Simulation summary

YZrB4 [P6/mmm, #191]; PET-OMAD-S (machine-learned potential) (remark: without LO-TO splitting); top zone-centre optical mode: 715 1/cm
Ga4Te3Se [P3m1, #156]; r2SCAN+D3(BJ) (remark: without LO-TO splitting); top zone-centre optical mode: 294 1/cm
PdAuIn4 [P4/mmm, #123]; HSEsol (remark: without LO-TO splitting); top zone-centre optical mode: 171 1/cm
Cu2CrO2 [P-3m1]; HSE06 hybrid DFT (remark: not the ground state; without LO-TO splitting); top zone-centre optical mode: 680 1/cm
CrSn2 [I4/mmm]; HSE06 hybrid DFT (remark: without LO-TO splitting); top zone-centre optical mode: 232 1/cm
La2RhCuC [P4/mmm]; DFT (PBEsol) (remark: without LO-TO splitting); top zone-centre optical mode: 754 1/cm
Ga4NP2As [Pmm2, #25]; PET-OMat-S (machine-learned potential) (remark: without LO-TO splitting); top zone-centre optical mode: 445 1/cm
KMg4Bi3 [R-3m]; DFT-LDA (remark: without LO-TO splitting); top zone-centre optical mode: 275 1/cm
Hf2WPt [Fm-3m, #225]; MACE-MPA-0 (machine-learned potential) (remark: without LO-TO splitting); top zone-centre optical mode: 152 1/cm
Lu4SnN2S [P-6m2, #187]; PET-MAD-S 1.6 (machine-learned potential) (remark: without LO-TO splitting); top zone-centre optical mode: 396 1/cm
Ca2Os2Ge2C [C2/m, #12], shear strain of +3.6% between the [010] and [001] directions; HISS (remark: without LO-TO splitting); top zone-centre optical mode: 923 1/cm
RaInO6I [P312, #149]; DFT-LDA (remark: without LO-TO splitting); top zone-centre optical mode: 685 1/cm